Compound  Symmetry  System  Method  Result
CdHgZnTe3  Imm2  +3% biaxial strain in the (001) plane, other dimensions held  DFT (PBEsol)  E_strain 15.42 meV/atom; avg. in-plane stress (+ = tension) 2.497 GPa
cubic BAs  F-43m  -  GLLB-SC  average electron effective mass 0.29 m_0